{"compound": "hexagonal NbN", "space_group": "P-6m2", "system": "Co_i", "method": "RPBE on r²SCAN geometries", "remark": "not checked against measurements", "solution energy (against bulk Co) [eV]": 5.73}
{"compound": "tetragonal Ti2N", "space_group": "P4_2/mnm", "system": "Sn_Ti", "method": "PBEsol on r²SCAN geometries", "remark": "not checked against measurements", "solution energy (against bulk Sn and bulk Ti) [eV]": 3.92}
{"compound": "TaC", "space_group": "Fm-3m", "system": "interstitial Cl, most stable site, Cl takes a site of C and pushes that atom out, Cl next to 6 C and 6 Ta, host C displaced off the lattice sites, Cl taken from Cl2 gas", "method": "r²SCAN+rVV10 on rescaled r²SCAN geometries", "remark": "not checked against measurements; the small cell strains the interstitial, raising its energy", "solution energy (without zero-point energy) [eV]": 8.01, "solution energy (with zero-point energy from r2SCAN) [eV]": 8.05}
{"compound": "amorphous SiBCN network in which 8% of the atoms are hydrogen (simulation cell Si28B24N54C8H10)", "system": "one Kr atom, deepest energy well in a single cell, centered 3.1 Å from the closest atom of the undisturbed matrix, with a closest contact of 3.17 Å between Kr and H", "method": "PBE0-D3(BJ) on r²SCAN+rVV10 geometries", "remark": "not checked against measurements; the glass is a bond-switching model; bonds of the glass change; counted from a lower form of the glass", "solution energy (from the free gas, negative if bound) [eV]": -0.29}
{"compound": "cubic RuAl", "space_group": "Pm-3m", "system": "Cl_i, most stable position, Cl coordination: 2 Al + 4 Ru, Cl precursor: HCl, by-product: H2", "method": "RPBE on rescaled r²SCAN geometries", "remark": "not checked against measurements", "solution energy (without zero-point energy) [eV]": 5.85, "solution energy (with zero-point energy from r2SCAN) [eV]": 5.88}
{"compound": "orthorhombic NiSi", "space_group": "Pnma", "system": "V_Ni–P complex, P coordination: 5 Ni + 3 Si, one Si shifted from Si site to Ni site, includes vacancy creation, reference states: gaseous P2 for P, pure element for removed Ni", "method": "r²SCAN+rVV10 on rescaled r²SCAN geometries", "remark": "not checked against measurements", "solution energy (without zero-point energy) [eV]": 1.76, "solution energy (with zero-point energy from r2SCAN) [eV]": 1.79}
{"compound": "additional rhodium atom in the amorphous Ti35Al15N50 matrix", "system": "geometry-optimized from the largest cavities, site average", "method": "RPBE on r²SCAN geometries", "remark": "not checked against measurements; a learned potential made the glass", "solution energy (against bulk Rh) [eV]": 0.88}
{"compound": "Si27C18O45H54 model of organosilicate glass (SiCOH) with a methyl-to-silicon ratio of 2:3", "system": "one H2 molecule, energetically preferred site in one glass model, centered 2.69 Å from the nearest atom of the unperturbed network, closest approach H–H at 2.53 Å", "method": "PBE0-D3(BJ) on r²SCAN+rVV10 geometries", "remark": "not checked against measurements; the glass is a bond-switching model", "solution energy (from the free gas, negative if bound) [eV]": -0.13}